DFT results

gas-phase dissociation Si(OMe)3(dmae)⁺ → Si(OMe)3⁺ + dmae, dmae: 2-dimethylaminoethoxo by ωB97M-V//ωB97X-D3(BJ) (remark: not checked against measurements) → 0 K dissociation energy 4.08 eV
the gas-phase dissociation LaH(NMe2)2⁺ → LaH(NMe2) + NMe2⁺ (rearranged) by ωB97M-V//ωB97X-D3(BJ) (remark: not checked against measurements) → 0 K dissociation energy 2.49 eV
gas-phase dissociation Sc(NH2)(OEt)2⁻ → Sc(OEt)2 + NH2⁻ by ωB97M-V//ωB97X-D3(BJ) (remark: not checked against measurements) → 0 K dissociation energy 3.71 eV
gas-phase dissociation MnCp(CO)(PH3)⁻ → MnCp(CO)⁻ + PH3 by ωB97M-V//ωB97X-D3(BJ) (remark: not checked against measurements; spin-contaminated) → 0 K dissociation energy 0.57 eV
gas-phase dissociation MnCp(CO)(NH3)⁺ → Mn(CO)(NH3) + Cp⁺ by ωB97M-V//ωB97X-D3(BJ) (remark: not checked against measurements; a ground state's spin is unsure; spin-contaminated) → 0 K dissociation energy 6.29 eV
gas-phase dissociation S(NEtMe)2⁺ → S(NEtMe) + NEtMe⁺ (rearranged) by ωB97M-V//ωB97X-D3(BJ) (remark: not checked against measurements) → 0 K dissociation energy 0.12 eV
gas-phase dissociation Ti(NHtBu)(OMe)3⁻ → Ti(OMe)3⁻ + NHtBu by ωB97M-V//ωB97X-D3(BJ) (remark: not checked against measurements) → 0 K dissociation energy 3.65 eV
the gas-phase dissociation Al(NMe2)⁺ → Al + NMe2⁺ (rearranged) by ωB97M-V//ωB97X-D3(BJ) (remark: not checked against measurements) → 0 K dissociation energy 1.85 eV
gas-phase dissociation Nb(O)H(OiPr)2⁺ (rearranged) → NbO(OiPr)2⁺ + H by ωB97M-V//ωB97X-D3(BJ) (remark: not checked against measurements) → 0 K dissociation energy 3.05 eV
gas-phase dissociation Ti(NMe2)3(SMe)⁺ → Ti(NMe2)2(SMe) + NMe2⁺ (rearranged) by ωB97M-V//ωB97X-D3(BJ) (remark: not checked against measurements) → 0 K dissociation energy 1.85 eV
gas-phase dissociation SbH2(OSiMe3)⁻ → SbH(OSiMe3) + H⁻ by ωB97M-V//ωB97X-D3(BJ) (remark: not checked against measurements) → 0 K dissociation energy 2.24 eV
gas-phase dissociation Co(acac)(C4H6)⁻ → Co(C4H6) + acac⁻, acac: acetylacetonato, ligand: butadiene by ωB97M-V//ωB97X-D3(BJ) (remark: not checked against measurements; a ground state's spin is unsure) → 0 K dissociation energy 2.22 eV
the gas-phase dissociation Mo(NCMe)2⁻ → Mo(NCMe)⁻ + MeCN, NCMe: acetonitrile by ωB97M-V//ωB97X-D3(BJ) (remark: not checked against measurements; the ion may have a lower form; a ground state's spin is unsure) → 0 K dissociation energy 2.31 eV
the gas-phase dissociation Pd(MeCp)(allyl)⁻ (rearranged) → Pd(allyl)⁻ (rearranged) + MeCp by ωB97M-V//ωB97X-D3(BJ) (remark: not checked against measurements) → 0 K dissociation energy 2.68 eV
gas-phase dissociation S(NHMe)(NEtMe)⁺ → S(NHMe) + NEtMe⁺ (rearranged) by ωB97M-V//ωB97X-D3(BJ) (remark: not checked against measurements) → 0 K dissociation energy 0.06 eV
gas-phase dissociation VCl3(OtBu)⁺ → VCl2(OtBu) + Cl⁺ by ωB97M-V//ωB97X-D3(BJ) (remark: not checked against measurements) → 0 K dissociation energy 7.48 eV